Simulation summary

Formula	Symmetry	Case	Method	Remark	Result	measured
Y₂CaSe₄	Fd3̄m, #227	-	DFT (PBE)	-	hole mass (harmonic mean over directions) 0.698 m_e; shear modulus (Hill average) 11.17 GPa; Young's modulus (Hill average) 31.10 GPa; elastic constant C11 54.99 GPa; elastic constant C12 44.82 GPa	-
rock-salt GaN	Fm3̄m, #225	+1.6% uniaxial strain along [111]	PW91	doubtful: the gap is so narrow that the bands may be inverted	hole mass (harmonic mean over directions) 0.652 m_e	unstrained GaN (P63mc): hole mass 0.6 m_e (density-of-states)
CdBeZn₂Se₂Te₂	Cmm2, #35	-	DFT (r2SCAN)	-	hole mass (harmonic mean over directions) 0.306 m_e	-
Li₈S₃O	Pm3̄m, #221	-	DFT (PBEsol)	-	hole mass (harmonic mean over directions) 0.765 m_e	-
B1 SrSe	-	-1.2% uniaxial strain along [001]	PBE+D3(BJ)	-	hole mass (harmonic mean over directions) 0.417 m_e; energy relative to the unstrained cell 1.498 meV/atom; uniaxial stress, positive in tension -1.370 GPa	-
ZnSiCS	P3m1, #156	-	RPBE	-	hole mass (harmonic mean over directions) 0.559 m_e	-
Al3InN4	Pm-3m	-	DFT (r2SCAN)	doubtful	hole mass (harmonic mean over directions) 0.422 m_e	-
Ca2AuN	Fm-3m	at 5 GPa	DFT (r2SCAN)	-	hole mass (harmonic mean over directions) 0.245 m_e	-
Cd₆SSe₂Te₃	P3m1, #156	-	LAK	-	hole mass (harmonic mean over directions) 0.289 m_e	-
Sc5InN6	P2/m	+1% uniaxial strain along [010]	DFT (r2SCAN)	-	hole mass (harmonic mean over directions) 0.495 m_e; energy relative to the unstrained cell 1.365 meV/atom; uniaxial stress, positive in tension 3.755 GPa	-
In₂GaAlO₆	R3, #146	+2.4% biaxial strain in the (0001) plane, other dimensions held	DFT (PBEsol)	doubtful	hole mass (harmonic mean over directions) 1.984 m_e; energy relative to the unstrained cell 17.91 meV/atom	-
Na2Li2OSe	R3m	-	PBE+D3	doubtful	hole mass (harmonic mean over directions) 0.663 m_e	-
GeSiO4	Cmmm	-	GLLB-SC	-	hole mass (harmonic mean over directions) 1.379 m_e	-
Rb3CsCl3I	Pm-3m	+1% uniaxial strain along [110]	DFT-LDA	-	hole mass (harmonic mean over directions) 1.062 m_e; energy relative to the unstrained cell 0.162 meV/atom; uniaxial stress, positive in tension 0.142 GPa	-
AgZn₂InSe₄	I4̄2m, #121	at 0.5 GPa	DFT (PBEsol)	-	hole mass (harmonic mean over directions) 0.108 m_e	-
AlB₅P₆	P6̄2m, #189	-	PBE+D3	doubtful	hole mass (harmonic mean over directions) 0.387 m_e	-
spinel CdIn2O4	Fd-3m	-	DFT (PBEsol)	doubtful	hole mass (harmonic mean over directions) 1.657 m_e	-
Al6Se5S	Cm	-	r2SCAN+D4	-	hole mass (harmonic mean over directions) 0.485 m_e	-
Cd₂PI	R3m, #160	-	r2SCAN+rVV10	-	hole mass (harmonic mean over directions) 0.162 m_e	-
SiO2	P6222	-	SCAN	doubtful	hole mass (harmonic mean over directions) 2.735 m_e	-
AlCl₃	C2/m, #12	+1.2% biaxial strain in the (001) plane	PBE+D3(BJ)	-	hole mass (harmonic mean over directions) 1.635 m_e; energy relative to the unstrained cell 1.869 meV/atom; mean in-plane stress, positive in tension 1.087 GPa	-
LuH₃O₃	P6₃, #173	+1.5% biaxial strain in the (11-20) plane	DFT (PBEsol)	-	hole mass (harmonic mean over directions) 1.059 m_e; energy relative to the unstrained cell 1.533 meV/atom; mean in-plane stress, positive in tension 2.449 GPa	-
Cs2CdPbBr6	Fm-3m	+2% biaxial strain in the (001) plane, other dimensions held	DFT (PBE)	-	hole mass (harmonic mean over directions) 0.528 m_e	-
MgZnO2	R3m	-1.2% biaxial strain in the (0001) plane	DFT (PBEsol)	doubtful	hole mass (harmonic mean over directions) 0.734 m_e	-